gaseous Zr(OMe)3(SMe) (name: (methanethiolato)trimethoxozirconium) was studied in ωB97M-V without VV10//ωB97X-D3(BJ) (remark: not checked against measurements), where its mean static electronic polarizability equals 19.5 Å³.
A surface Ga atom (bonded to 4 O; 1.2 Å below the surface's top heavy atom; one of 4 alike) of pristine surface of amorphous InGaZnO4 was studied in r2SCAN ΔSCF on r2SCAN+rVV10 geometries (remark: its lab check passed, but had no case like this; one small patch, and a learned potential made the glass), where its core-level Ga 2p3/2 binding-energy shift (relative to the substrate's own line) equals 0.16 eV, its initial-state part of the Ga 2p3/2 shift (relative to the substrate's own line) equals -0.13 eV and its final-state (screening) part of the Ga 2p3/2 shift (relative to the substrate's own line) equals 0.29 eV.
Within r2SCAN+rVV10, the tetragonal polymorph of Hf0.5Zr0.5O2 (P42/nmc) with 9.38% of its cation sites taken by Ga and 9.38% by V (stress-free, one quasi-random Hf13Zr13Ga3V3O64 cell) (remark: this method missed its lab check; the tetragonal cell is distorted, and is tetragonal only on average) is found to have a mean static permittivity (at fixed strain) of 30.4, a lowest principal static permittivity (at fixed strain) of 18.4, a middle principal static permittivity (at fixed strain) of 32.0 and a highest principal static permittivity (at fixed strain) of 40.8.
adsorbed NH2 on the distorted bare c-TaN(100) surface (coverage 0.65 per nm², intact) was studied in r2SCAN+rVV10 (remark: the thin slab distorts; the surface is metastable, as it has a lower form), where its net Bader charge on the adsorbate equals -0.58 e, its work function change on adsorption equals -0.12 eV and its magnitude of the adsorbate's Hirshfeld spin moment equals 0.00 μB.
the displacement of H2O from neutral [BiF3(H2O)2] by F⁻ in water to give the [BiF4(H2O)]⁻ anion was studied in DLPNO-CCSD(T)/CBS//B3LYP-D4 plus ωB97M-V/SMD solvation with no outer waters (remark: the same calculation in ωB97M-V/SMD missed its lab check; the method's mean absolute error on like measurements is 9.5 log units), where its log10 of the binding constant at 25 °C equals 12.9.
interstitial F at the coincidence interface of RuAl(110) with Ta-terminated WC-type TaN(0001) (one solute atom per 1.51 nm², matched at 6:10 surface cells, rotated by 24.7°, TaN strained by 1.6% and -0.5%) was studied in DFT (r2SCAN) (remark: not checked against measurements; an idealized interface, with no sites tried inside the TaN), where its segregation energy from an interstitial site in bulk RuAl (negative if bound) (most stable site) equals -2.09 eV.
a short-circuited capacitor of tetragonal P4mm KNbO3(001) with VN(001) electrodes (17 cation planes thick, ending in KO, rock-salt VN strained to fit the film, abrupt single-domain model, polarity named as it started, planes counted from the interface that the polarization points away from) was studied in r2SCAN+rVV10 (remark: not checked against measurements; the film lost most of its polarization as it relaxed), where its mean cation Bader charge in cation plane 7 equals 0.83 e, its mean cation Bader charge in cation plane 8 equals 2.80 e, its mean cation Bader charge in cation plane 9 equals 0.83 e, its mean cation Bader charge in cation plane 10 equals 2.79 e, its mean cation Bader charge in cation plane 11 equals 0.83 e and its mean cation Bader charge in cation plane 12 equals 2.80 e.
Hf-substituted anatase TiO2 (1 Hf on Ti sites per 16 formula units) (stress-free, space group P-4m2) was studied in r2SCAN+rVV10 (remark: not checked against measurements), where its effective coordination number of Hf equals 5.9, its largest displacement of Hf from its ideal site equals 0.00 Å and its largest displacement of O from its ideal site equals 0.10 Å.
a single gas-phase pair of neutral Ti and Sn atoms (lowest electronic state found, head-on collision, by centre-of-mass energy) was studied in scalar-relativistic LDA (remark: not checked against measurements), where its distance of closest approach (at 1000 eV) equals 0.605 Å and its distance of closest approach (at 3000 eV) equals 0.4195 Å.
Ti_Sc in ScAl7N8 in Cm (an ordered alloy, with the pure elements as reservoirs) was studied in r2SCAN with HSE06 band edges (remark: not checked against measurements), where its formation energy with Fermi level in mid gap equals -0.17 eV and its most stable charge with Fermi level in mid gap equals 1 e.
The reaction TiCl4 → TiCl3* + Cl* at a full inhibitor layer of bis(dimethylamino)dimethylsilane (bound by SiMe2(NMe2)2 → SiC6H17N2* + ½ H2; 1.9 per nm²) on bare Ru(0001) (1.57 nm² cell, gas at 10 Pa) was studied in transition-state theory on r2SCAN+rVV10 (remark: not checked against measurements; from a constrained structure, not a true saddle; the adsorbed precursor is ionized, so this holds only at about one per cell; the inhibitors move aside, over an unknown barrier; the product can fall back, so it assumes a further step that takes 1 s; the rate leaves out the wait in a deeper state, so may be far too fast; the top may be a constrained point on the way into the layer; with estimated vibrations), where its log10 of the net rate per site in s⁻¹, ignoring competing reactions (150 °C) equals 4.3, its log10 of the net rate per site in s⁻¹, ignoring competing reactions (250 °C) equals 4.2 and its log10 of the net rate per site in s⁻¹, ignoring competing reactions (350 °C) equals 3.0.
Within r2SCAN+rVV10 on rescaled rev-vdW-DF2 geometries, C in place of one Ti atom 0.2 Å below the Si/Ti-terminated Ti5Si3(0001) surface (C relaxes off the site) (remark: the same calculation in rev-vdW-DF2 missed its lab check on pure metals; the slab may have a lower magnetic state) is found to have a substitution energy (C taken from gaseous CH4 minus 2 H2, Ti returned to solid Ti) of 1.72 eV and a segregation energy (from the like site 5.1 Å deep, negative if this site is favored) of -1.88 eV.
an unsupported 6-cation-layer ZrO2 (010) slab cleaved from the antipolar Pbca phase (indexed on a 10.1 × 5.3 × 5.1 Å cell, with 2 × (O replaced by NH) on each face per 51 Å² cell) was studied in r2SCAN+rVV10 (remark: not checked against measurements), where its effective coordination number in cation layer 1 (counted from the surface, mean of both faces) equals 5.3, its effective coordination number in cation layer 2 (counted from the surface, mean of both faces) equals 6.7 and its effective coordination number in cation layer 3 (counted from the surface, mean of both faces) equals 6.8.
Within hybrid DFT (HSE06), Br_Ge in zinc-blende GeSi (remark: a charge may not be stable; a lower state may be missing) is found to have a transition level above valence band (+2/+1) of 0.17 eV and a transition level below conduction band (+2/+1) of 0.92 eV.
Within r2SCAN+rVV10, the reaction Mo(PhEt)2 → C16H19Mo* + H* (by C-H scission; Mo(PhEt)2 = bis(ethylbenzene)molybdenum) at a full inhibitor layer of aniline (bound by aniline → C6H6N* + ½ H2; 2.6 per nm²) on Mo (110), bare (1.54 nm² cell) (remark: not checked against measurements; a spectator ligand has slipped on or left its metal; a structure isn't fully relaxed; an unconfirmed saddle; the inhibitors move aside, over an unknown barrier) is found to have a transition-state energy (relative to the separated reactants) of 1.88 eV and a shift of the transition-state energy by the inhibitor (inhibited less uninhibited surface, each at its best site) of 5.41 eV.
Within DFT (r2SCAN), C_Al in alpha-aluminum oxide (in its lowest form at each charge) (remark: not checked against measurements) is found to have a relaxation volume (charge +1, Fermi level at the valence band top) of 2.3 Å³, a relaxation volume (charge +1, Fermi level at the conduction band bottom) of 10.2 Å³, a slope of the formation energy with tensile biaxial strain in the (001) plane (charge +1, Fermi level at the valence band top) of 132 meV/% and a slope of the formation energy with tensile strain under uniaxial stress along [100] (charge +1, Fermi level at the valence band top) of 46 meV/%.
Within ωB97M-V//ωB97X-D3(BJ), TiCl4(NH3)(g) dissociating to TiCl4(g) and NH3(g) (remark: not checked against measurements) is found to have a bond dissociation energy at 0 K of 0.66 eV.
the formation of the TeO⁺/Cl⁻ ion pair in electron collisions with free TeOCl molecules was studied in ωB97M-V//ωB97X-D3(BJ) (remark: not checked against measurements), where its thermochemical threshold energy at 0 K equals 8.30 eV.
Within DFT (r2SCAN), the (C_O–H_i) defect complex in quartz (silicon dioxide) in P3221 (charge -1) is found to have a Bader charge of Si (mean over 2 atoms 2.0 Å from the defect's centre) of 3.09 e, a Bader charge of O (one atom 2.7 Å from the defect's centre) of -1.63 e, a Bader charge of O (mean over 3 atoms 2.9 Å from the defect's centre) of -1.62 e, a Bader charge of O (mean over 2 atoms 3.0 Å from the defect's centre) of -1.62 e, a Bader charge of Si (one atom 3.1 Å from the defect's centre) of 3.23 e and a Bader charge of O (one atom 3.1 Å from the defect's centre) of -1.62 e.
Within r2SCAN+rVV10, a lone Al ad-atom on Ir(111) (remark: this method missed its lab check on barriers) is found to have a hopping diffusion barrier in the easiest direction of 0.267 eV.
a shorted capacitor of wurtzite Al0.67Sc0.33N (0001) between C-ended TiC(111) electrodes (8 cation planes thick, ordered alloy with zigzag chains of the rarer cation, rock-salt TiC strained to fit the film, single domain, planes counted from the interface that the polarization points away from) was studied in r2SCAN+rVV10 (remark: not checked against measurements; the electrode is strained by up to 7.1%; an electrode reconstructed; an interface reacted), where its mean cation Bader charge in cation plane 7 equals 2.22 e and its mean cation Bader charge in cation plane 8 equals 2.22 e.
Within PBE0-D3(BJ), the gas-phase reaction W(NEt2)6 + NH3 → W(NH2)(NEt2)5 + HNEt2 is found to have a magnitude of the transition state's imaginary frequency of 151 cm-1, a N-H distance in the transition state (breaking bond) of 1.017 Å, a W-N distance in the transition state (breaking bond) of 2.627 Å, a N-H distance in the transition state (forming bond) of 1.856 Å and a W-N distance in the transition state (forming bond) of 2.318 Å.
Within optB88-vdW//r2SCAN+rVV10, the reaction [C4H9O3P]H* + HfCl4 → [C4H9O3P]HfCl3* + HCl at a full inhibitor layer of butylphosphonic acid (bound by BuPO3H2 + OH* → PC4H10O3* + H2O; 3.4 per nm²), less one molecule per cell, on a-MoO3 with 4.1 OH/nm² (Mo native oxide model) (1.46 nm² cell) (remark: not checked against measurements; a structure isn't fully relaxed; from a constrained structure, not a true saddle; one patch of a glass that a learned potential made; the reference layer relaxed to a lower form) is found to have a transition-state energy (relative to the separated reactants) of -0.81 eV and an activation barrier (from the adsorbed state) of 0.52 eV.
Within DFT (r2SCAN), an N vacancy in a stack of amorphous HfO2 between TiN(111) electrodes with 5.2 more O per nm² (1.1 Å inside the electrode from interface 1, at a site bonded to 6 Ti, 8.6×10¹³ per cm²) (remark: one site in one model) is found to have a shortest distance across the vacancy, Ti-Ti of 2.85 Å.
Within DFT (r2SCAN), O bound to the Al vacancy in nickel monoaluminide in Pm-3m (O next to 4 Al and 1 Ni, one Ni atom moved from its own site to a site of Al) (remark: rough, from a coarse k-mesh) is found to have a relaxation volume of -2.6 Å³.
Within DFT (r2SCAN), an In atom (bonded to 6 O; to 5 O without the defect; 2.63 Å from the defect) at interstitial H (charge -1; as a hydroxyl; nearest metals Zn at 2.3 Å, Zn at 2.4 Å, Ga at 2.5 Å, Ga at 2.6 Å and In at 2.6 Å) in amorphous InGaZnO_x (In/Ga/Zn molar ratio 3/1/1) (remark: such values missed their lab check, which had only other elements; a learned potential made the glass; it may ionize in a larger cell; metals trap two of the electrons, and in HSE06 such forms are almost never as stable as charge +1) is found to have a quadrupole coupling C_Q of ¹¹⁵In of 179 MHz and a field-gradient asymmetry η of 0.87.
Within PBE0-D3(BJ)/SMD//B3LYP-D4 with 12 explicit outer waters, the aqueous half-reaction [MoOF2(OH)3]²⁻ + H⁺ + e⁻ ⇌ [MoF2(OH)4]²⁻ (remark: the method's mean absolute error on like measurements is 0.19 V) is found to have a standard reduction potential vs SHE of -0.33 V.
The reaction Si-O + HF → Si-F + H-O of one molecule with one Si-O bond in amorphous Si44O66 cell representing SiOₓ at x = 1.5 (at one 1.65 Å bond picked for a low product, with the attacked Si bonded to 2 O and 2 Si, and the leaving O to 2 Si at an angle of 153° to the bond, at the transition state) was studied in r2SCAN+rVV10 (remark: the glass is a bond-switching model), where its imaginary wavenumber with the rest of the glass held still equals 399 cm-1, its distance from the attacked Si to the leaving O equals 1.85 Å, its distance from the attacked Si to the molecule's F equals 2.01 Å, its distance from the molecule's F to the transferred H equals 1.28 Å and its distance from the leaving O to the transferred H equals 1.11 Å.
Within PBEsol on rescaled r2SCAN geometries, an unsupported Ø 0.73 nm nanowire with [110] axial orientation, made of gold in Fm-3m (7 atoms per repeat) (remark: this method missed its lab check on elements' work functions) is found to have a work function of 5.13 eV.
Within HISS, a substitutional fluorine impurity (F_O) in amorphous In-Ga-Zn-O of composition In:Ga:Zn = 4:2:3 (at an O site originally bonded to Ga at 1.80 Å, Zn at 1.89 Å, In at 2.14 Å) (remark: a learned potential made the glass; not checked against measurements; one site in one model; the ion has left its site, so it's more like an interstitial near a neutral vacancy) is found to have a transition level below conduction band (+1/-1) of -0.40 eV.
Within PBEsol on HSE06 geometries, Pt_Si in silicon (charge +1, spin 1/2, about C3v symmetry, nucleus: Si with 3 Si at 2.35 to 2.36 Å and 1 Pt at 2.37 Å, with the most spin) is found to have a net spin on the atom (in its Voronoi cell) of 0.175 electrons.
Within HSE06 on r2SCAN geometries, V on Si's site at the Si core of the basal 30° Shockley partial in SiC in P63mc (4H polytype, Burgers vector 1/3⟨1-100⟩, line along ⟨11-20⟩, glide plane (0001), core structure: glide set, with its core atoms paired along the line, one defect per 12.3 Å of line) (remark: not checked against measurements) is found to have a most stable charge state (at the core, Fermi level at mid-gap) of 0.00 e, a most stable charge state (in the bulk, Fermi level at mid-gap) of 0.00 e, a transition level above the bulk valence band (+1/0, at the core) of 0.83 eV, a transition level above the bulk valence band (0/-1, at the core) of 1.90 eV, a transition level above the bulk valence band (+1/0, in the bulk) of 1.05 eV and a transition level above the bulk valence band (0/-1, in the bulk) of 1.96 eV.